First-principles data

crystal  space group  theory  result
Hg3(AsO4)Br  P213  r²SCAN + spin-orbit coupling  VB spin splitting 47 meV; CB spin splitting 5 meV
ordered Hf₀.₂₅Zr₀.₇₅O₂  P-1, #2  r²SCAN + spin-orbit coupling  VB spin splitting 0.00 meV; valence-band linear Rashba/Dresselhaus spin-splitting coefficient 0.00 eV Å; CB spin splitting 0.00 meV; conduction-band spin-splitting constant α 0.00 eV Å